First-principles data

Compound & Symmetry & Case & Method & Remark & Result & measured \\
\hline
Hf3ZrN2 & Amm2 & at 15 GPa & PET-OMAD-S (machine-learned potential) & - & mean atomic volume 14.2 A^3/atom & - \\
LaYLu$_{2}$O$_{6}$ & Pm, #6 & - & DFT-PBE & - & heat of formation -3.45 eV/atom & - \\
ScInAl$_{2}$As$_{4}$ & I4/mmm, #139 & - & DFT-r2SCAN & - & heat of formation -0.46 eV/atom & - \\
WMoSTe$_{3}$ & P3m1, #156 & -1% uniaxial deformation along [11$\bar{2}$0] & rev-vdW-DF2 & - & mean atomic volume 23.1 A^3/atom & - \\
PbCl2 & Fm-3m & - & DFT-PBE & - & Poisson's ratio ν$_{H}$ in the Hill approximation 0.365; longitudinal sound speed in the polycrystalline material 3.155 km/s; polycrystalline shear wave velocity 1.455 km/s; elastic-constant Debye temperature T$_{D}$ 158.3 K & PbCl2 (orthorhombic, Pnma): Poisson's ratio 0.342 (298 K, Hill average of single-crystal constants, Brillouin scattering elastic constants), longitudinal speed of sound 2.698 km/s (single crystal, 298 K, isotropic Hill average from single-crystal elastic constants, Brillouin scattering), transverse speed of sound 1.323 km/s (single crystal, 298 K, isotropic Hill average from single-crystal elastic constants, Brillouin scattering), Debye temperature 148.7 K (298 K, from elastic constants, from Hill average velocities, Brillouin scattering elastic constants) \\
Sn2HgSeTe2 & P3m1 & - & DFT-PBE & - & heat of formation -0.22 eV/atom & - \\
Ga$_{2}$Ge$_{2}$O$_{7}$ & C2/c, #15 & - & PBE0@PBE & - & calculated band gap 5.07 eV & - \\
MnI$_{3}$O$_{9}$ & P2$_{1}$, #4 & - & PBE+U & - & cell length a 9.172 angstrom; lattice parameter b 5.425 angstrom; c-axis lattice parameter 9.322 angstrom; conventional unit cell angle β 117.6 degrees & - \\
Ag$_{5}$CuSn$_{2}$ & Pmm2, #25 & +1.5% uniaxial deformation along [100] & PW91 & - & calculated band gap 0.00 eV & - \\
ZrPtS4 & P2/m & -3% biaxial strain in the (100) plane & PBE0@PBE & - & calculated band gap 1.57 eV & - \\
Ga4N3As & P3m1 & +1.5% uniaxial strain along [1-100] & optB88-vdW & - & electronic density of states near the Fermi level (within about 0.2 eV) 0.108 states/eV per atom & - \\
ZrTaGe2 & Immm & - & DFT-PBE & - & cell length a 3.810 angstrom; lattice parameter b 4.959 angstrom; c-axis lattice parameter 7.694 angstrom; crystallographic density D$_{x}$ 9.538 g/cm^3; nearest-neighbor distance averaged over all atoms 2.695 angstrom & - \\
MnCoGa$_{2}$ & I4/mmm, #139 & -2.25% uniaxial deformation along [001] & DFT-PBEsol & - & cell length a 3.910 angstrom; c-axis lattice parameter 6.457 angstrom; crystallographic density D$_{x}$ 8.520 g/cm^3; nearest-neighbor distance averaged over all atoms 2.535 angstrom; distance from cobalt to the closest atom in its first coordination shell 2.535 angstrom; longest Co–neighbour distance in the first coordination sphere 2.765 angstrom & - \\
Li$_{3}$Ti$_{8}$O$_{16}$ & P$\bar{4}$m2, #115 & +3% uniaxial deformation along [001] & GFN1-xTB (tight binding) & - & mean atomic volume 8.7 A^3/atom & - \\
TiV4Si3 & I4/mcm & - & DFT-r2SCAN & - & electronic density of states near the Fermi level (within about 0.4 eV) 0.761 states/eV per atom & - \\
ferroelectric LiTaO$_{3}$ & R3c, #161 & biaxially strained by +2.4% in the (0001) plane & SevenNet-l3i5+D3(BJ) (machine-learned potential) & without LO-TO splitting & top zone-centre optical mode 898 1/cm & - \\